Computed values

Q: What does PET-OMAD-S+D3(BJ) (machine-learned potential) give for Al$_4$N$_3$F$_3$ (No. 5) ((001) in-plane biaxial strain of +1%)?
A: The E$_{strained}$ − E$_{unstrained}$ is 2.064 meV per atom and the half-trace of the in-plane stress tensor (compression negative) is 3.398 GPa.

Task: estimate the PBE result for ordered Si$_{0.5}$Ge$_{0.5}$O$_2$ (No. 14).
Answer: lowest zone-center optical phonon frequency (negative if imaginary) 190.9 1/cm, orientationally averaged electronic relative permittivity ε$_r$,∞ 3.934 and n$_∞$ (orientational average) 1.983

Q: What does r²SCAN+rVV10 give for Pt$_2$Ni$_2$GeSi$_3$ (No. 6) (remark: doubtful: it includes the strain energy of another functional's geometry)?
A: The formation enthalpy is -0.52 eV/atom.

Task: estimate the PBEsol result for Ti2Nb2VN5 (I4mm) (+2% biaxial strain in the (100) plane, other dimensions held).
Answer: mean nearest-neighbour (NN) spacing 2.113 Å, smallest first-neighbour distance of niobium 2.093 Å and longest Nb–X distance (X = first-shell neighbor) 2.269 Å